DFT results

## surface-hydroxylated (-111)-oriented monoclinic HfO2 carrying 2.3 terminally bound and 2.3 bridged OH per nm², reaction Hf(NMe2)4 → Hf(NMe2)3* + NMe2* (Hf(NMe2)4 = tetrakis(dimethylamido)hafnium) at a full inhibitor layer of aniline (bound by aniline + OH* → C6H6N* + H2O; 4.6 per nm²), less one molecule per cell,, A = 1.31 nm², P = 10 Pa
transition-state theory on HSE06-D3(BJ)//r2SCAN+rVV10 results
remark: not checked against measurements; from a constrained structure, not a true saddle; the final products' energy is unknown; with estimated vibrations
lg(r_net / s⁻¹) per site, competing pathways excluded, T = 150 °C: -50.3
lg(r_net / s⁻¹) per site, competing pathways excluded, T = 250 °C: -42.3
lg(r_net / s⁻¹) per site, competing pathways excluded, T = 350 °C: -36.9

## pristine TiN(100), RuO4 adsorbed on a full inhibitor layer of diethyl sulfide (bound by Et2S → C2H5S* + C2H5*; 2.2 per nm²), lateral cell area: 1.78 nm²
optB88-vdW//r2SCAN+rVV10 results
remark: not checked against measurements; its electronic state is in doubt
energy of molecular adsorption, with negative values meaning bound: -4.93 eV